According to HSE06+D3(BJ), C7H13Cl2N (P2_12_12_1) (under 0.5 GPa) (remark: doubtful: the cell isn't fully relaxed; without LO-TO splitting) has a highest-frequency Γ mode without LO–TO splitting of 3172 cm⁻¹.
In experiments on SnSe (Pnma), the formation enthalpy is -0.45966 eV/atom. At the PET-MAD-S 1.6 (machine-learned potential) level, SnSe (Pm-3m) shows a formation energy of -0.12 eV/atom.